Computed values

According to HSE06, a F dopant on a S site in NiAs-type titanium(II) sulfide (substituted fraction x = 1/18) has a density of states N(E) averaged over approximately E_F ± 0.4 eV of 0.408 states/eV per atom.
At the PBEsol level, a neutral Mo-on-Co antisite (site 2 of 2) in MoRu4Co3 in Cmm2 (supercell size: 32 atoms) shows a density of states N(E) averaged over approximately E_F ± 0.4 eV of 1.063 states/eV per atom, a spin polarization near the Fermi level of 0.10 % and a maximum site-projected spin moment of 0.620 μB.
According to HSE06, an As dopant on a Ge site in tungsten digermanide in I4/mmm (substituted fraction x = 1/18) has a substitutional energy of 0.34 eV.
According to PET-OMat-S (machine-learned potential), La2Zn7Ag in Amm2 has a B_0 of 65 GPa.
According to HSE12s, a neutral Zn-on-Pt antisite in PtZn3 in Pm-3m (32-atom cell) has a density of states N(E) averaged over approximately E_F ± 0.4 eV of 0.249 states/eV per atom.
At the r2SCAN level, a neutral Ag vacancy defect in Nb2MoRu4Ag in P4/mmm (supercell size: 32 atoms) shows a displacement d_max of the most displaced host atom of 0.105 Å.
At the HSE12 level, the (001) facet of SnGeO4 in C2/m (7.4 Å thick film) (remark: doubtful: it includes the strain energy of another functional's geometry) shows a surface formation energy of 0.58 J m⁻².
According to PBEsol, a Cd dopant on a Zn site (6-fold site) in ScZn2 in P6_3/mmc (substituted fraction x = 1/24) has a substitutional energy of 0.37 eV.